DFT results

## NbTeSe in P3m1
r²SCAN, from the optical spectrum results
ħω_p (Drude): 3.17 eV

## Ir3LuB2 in P6/mmm
r²SCAN, from the optical spectrum results
ħω_p (Drude): 4.43 eV

## AlMgB4 in P6/mmm
r²SCAN, from the optical spectrum results
ħω_p (Drude): 6.29 eV

## Ta2Se in P4/nmm
r²SCAN+rVV10, from the optical spectrum results
ħω_p (Drude): 2.88 eV

## Hf3CN2 in Immm, wavelength: 800, thickness: 10
PBEsol, from the optical spectrum results
ħω_p (Drude): 7.25 eV

## AlSr2Si2 in I4/mmm, wavelength: 555, thickness: 10
PBEsol, from the optical spectrum results
ħω_p (Drude): 4.73 eV

## Ti2HgSi2N5 in P3m1
r²SCAN+rVV10, from the optical spectrum results
ħω_p (Drude): 4.13 eV

## Pd2BiSb in P-6m2
r²SCAN, from the optical spectrum results
ħω_p (Drude): 6.92 eV